First-principles data

With r²SCAN+D4, we obtain for HgSbP [P3m1, trigonal] an E_form of 0.13 eV/atom.

Calculations on CdCu2SiSe2S2 [C2, monoclinic] with r²SCAN+rVV10 yield an E_form of -0.55 eV/atom.

Calculations on silver sulfide [P2_12_12_1, orthorhombic] with DFT (r2SCAN) yield an E_form of -0.10 eV/atom. Experimentally, Ag2S (acanthite, P21/c) has a formation enthalpy of -32.6 kJ/mol (298.15 K).

Calculations on HoNiBi [F-43m] with r²SCANh yield an E_form of -0.83 eV/atom.

With r²SCAN+rVV10, we obtain for SnCu2Cs2Te4 [Ibam, orthorhombic] (spin-unpolarized) an E_form of -0.59 eV/atom.

Calculations on W12ZrSc7O48 [P1, triclinic] with DFT (r2SCAN) yield an E_form of -2.77 eV/atom.

With r²SCAN+U, we obtain for Co2LaSr3O8 [Amm2, orthorhombic] an E_form of -2.51 eV/atom.

Calculations on Zr5HfC5 [C2/m, monoclinic] with DFT (r2SCAN) yield an E_form of -0.94 eV/atom.